Computed values

With PBE0@PBE, we obtain for InAgRb2Cl6 double perovskite a theoretical smallest direct gap of 3.140 eV.
With GLLB-SC, we obtain for beta-Si3N4 (P63/m) a directionally averaged hole effective mass (harmonic mean) of 1.166 m₀.